GGA-PBEsol gives the band of the Si-O stretch of OH bonded to Si (mixed with the bend of OH bonded to Si; motion of the slab's own bonds; 6 modes per cell) at the reacting site before the step O-H* + Mo(NtBu)2(NMe2)2 → O-Mo(NtBu)2(NMe2)* + HNMe2 on hydroxylated α-cristobalite SiO2(101) (single silanols, 4.9 OH/nm²) (1.6 nm² surface cell) (remark: not checked against measurements) an IIR per cell (E ⊥ surface) of 390 km/mol.
r2SCAN+rVV10 gives the band of the rock of SiH3 bonded to Ge (2 modes per cell) at the reacting site after the step SiH3CH3(g) → SiH3* + CH3* (at neighbouring atoms of two dimers in one row (bare Ge and bare Ge)) on otherwise H-covered Si(001)-2×1 (2.4 nm² cell) (remark: not checked against measurements; the product may have lower forms) an IIR per cell (E ⊥ surface) of 0.9 km/mol.
r2SCAN+rVV10 gives the band of the rock of CH3 bonded to Ga (2 modes per cell) at the reacting site after the step O-GaMe2* + H2O → O-GaMe(OH)* + CH4 (earlier: GaMe3 binds at O-H and loses Me as CH4) on amorphous InGaZnO4 with 6.9 OH/nm² (1.2 nm² surface cell) (remark: not checked against measurements; one small patch, and a learned potential made the glass; the product may have lower forms) an IIR per cell (E ⊥ surface) of 9.7 km/mol.